Calculated properties

Formula & Case & Functional & Remark & Result \\
\hline
α-cristobalite SiO2(101) with a single-silanol density of 4.9 nm⁻² & reaction O-H* + InMe2(dmp) → O-InMe(dmp)* + CH4 (first ligand exchange; dmp = 3-dimethylaminopropyl), 1.63 nm² cell & r²SCAN+rVV10 & charges from the smooth valence density & Bader charge of the reacting O atom at the transition state -1.51 e; Bader charge of the reacting H atom at the transition state 0.49 e; Bader charge of the reacting In atom at the transition state 1.30 e; Bader charge of the reacting C atom at the transition state -0.38 e \\
the aqueous oxidation of the Si-Si bond of SiH3-SiH3 (a cluster model of silicon) by Br2 & 3 further explicit waters, etchant at 1 mol/L, one-step oxidation & ωB97M-V/SMD//B3LYP-D4 & this method missed its lab check & Gibbs energy barrier at 25 °C (largest rise from the reactants or any minimum reached first) 90.9 kJ/mol; log10 of the Eyring rate per bond in s⁻¹ (25 °C, 1 mol/L of etchant) -3.1; log10 of the second-order Eyring rate constant per bond in L mol⁻¹ s⁻¹ (25 °C, dilute limit) -3.1 \\
wurtzite BeO & F substituting for O, net spin 0 μB at charge -1 and 1 μB at charge -2 & HSE06 & one charge is never the lowest (negative U); such values missed their lab check & relaxation energy (charge -1, from the geometry of charge -2) 1.94 eV; Huang Rhys factor (charge -1, from the geometry of charge -2) 26; effective phonon energy (charge -1, along the -1/-2 configuration coordinate) 68 meV; effective phonon energy (charge -2, along the -1/-2 configuration coordinate) 63 meV; emission width at 0 K (hole capture at charge -2) 0.86 eV \\
gas-phase ligand exchange Rh(hfac)(CO)2 + SiH(CH3)3 → RhH(CO)2 + Si(CH3)3(OC(CF3)(CHC(CF3)(O))) & hfac: hexafluoroacetylacetonate & transition-state theory with Eckart tunneling on r²SCAN-D4//ωB97X-D3(BJ) & not checked against measurements & log10 of the rate constant in cm³ molecule⁻¹ s⁻¹ (100 °C, high-pressure limit) -29.5; log10 of the rate constant in cm³ molecule⁻¹ s⁻¹ (200 °C, high-pressure limit) -26.5; log10 of the rate constant in cm³ molecule⁻¹ s⁻¹ (300 °C, high-pressure limit) -24.5; log10 of the rate constant in cm³ molecule⁻¹ s⁻¹ (400 °C, high-pressure limit) -23.2 \\